With r2SCAN, we obtain for a He interstitial defect in LuNb3O6 (space group R-3) a change of the cell's net moment with one He atom added of 0.00 μB.
Calculations on a He interstitial defect in Sr2Ta5O9 (space group P4/mmm) with r2SCAN yield a change of the cell's net moment with one He atom added of 0.00 μB.
Calculations on interstitial He in Y5Ni10Al2 (space group Imm2) with r2SCAN yield a change of the cell's net moment with one He atom added of 0.00 μB.
With r2SCAN, we obtain for a He interstitial defect in YZr2N (space group Cmmm) a change of the cell's net moment with one He atom added of 0.00 μB.
With r2SCAN, we obtain for a He interstitial defect in Na2GeO3 (space group Cmc21) a change of the cell's net moment with one He atom added of 0.00 μB.
Calculations on interstitial He in Y3ZrPt12 (space group P4/mmm) with r2SCAN yield a change of the cell's net moment with one He atom added of 0.00 μB.
With r2SCAN, we obtain for interstitial He in Zr6Ni7Ga16 (space group Fm-3m) a change of the cell's net moment with one He atom added of 0.00 μB.
Calculations on a He interstitial defect in FeIrP6 (space group C2/m) with r2SCAN yield a change of the cell's net moment with one He atom added of 0.02 μB.
With r2SCAN, we obtain for a He interstitial defect in LuNi2Al3 (space group P6/mmm) a change of the cell's net moment with one He atom added of 0.00 μB.
Calculations on a He interstitial defect in Hf2Ta4Rh5Ir2Sb7 (space group P1) with r2SCAN yield a change of the cell's net moment with one He atom added of 0.00 μB.
With r2SCAN, we obtain for a He interstitial defect in Ca3CrN3 (space group Cmcm) a change of the cell's net moment with one He atom added of 0.00 μB.
Calculations on a He interstitial defect in KNbN2 (space group P41212) with LAK yield a change of the cell's net moment with one He atom added of 0.00 μB.
With r2SCAN, we obtain for interstitial He in Lu2AgCuO4 (space group P-6m2) a change of the cell's net moment with one He atom added of 0.00 μB.
With r2SCAN, we obtain for interstitial He in Y6Pt7Cu (space group R-3) a change of the cell's net moment with one He atom added of 0.00 μB.
Calculations on a He interstitial defect in Mg4Rh6PtAs6 (space group Im-3m) with r2SCAN yield a change of the cell's net moment with one He atom added of 0.00 μB.
Calculations on a He interstitial defect in Ta4AlC3 MAX phase with r2SCAN yield a change of the cell's net moment with one He atom added of 0.00 μB.
Calculations on a He interstitial defect in Ti2Pt3AuAl14 (space group P4mm) with r2SCAN yield a change of the cell's net moment with one He atom added of 0.00 μB.
With r2SCAN, we obtain for a He interstitial defect in Sc6Ta3C8 (space group P-31m) a change of the cell's net moment with one He atom added of -0.87 μB.
Calculations on interstitial He in Hf8C3N2 (space group C2/m) with r2SCAN yield a change of the cell's net moment with one He atom added of 0.00 μB.
Calculations on a He interstitial defect in Rh2CuGa4 (space group R3m) with r2SCAN yield a change of the cell's net moment with one He atom added of 0.00 μB.
Calculations on a He interstitial defect in Ti6N7 (space group R-3) with r2SCAN yield a change of the cell's net moment with one He atom added of 0.00 μB.
With r2SCAN, we obtain for a He interstitial defect in λ-Ta2O5 (space group Pbam) a change of the cell's net moment with one He atom added of 0.00 μB.